Formula	Symmetry	Case	Method	Surface energy σ [J/m²]
monoclinic HfTiMo2C4(0 1 0)	C2/m, no. 12	t_film = 6.2 Å	PET-OMAD-S (machine-learned potential)	3.1
rhombohedral ZnSiBi2(11-20)	R3m, no. 160	t_film = 4.5 Å	GGA-PBE	0.3